Calculated properties

* SrCa₅Ag₆ (P2/m): DFT (r2SCAN) width of hyperbolic range 0.00 eV, mean interband ε2 from 800 to 2500 nm 4.5
* La₂MgAg (P4/mmm): DFT (r2SCAN) width of hyperbolic range 0.00 eV, mean interband ε2 from 800 to 2500 nm 32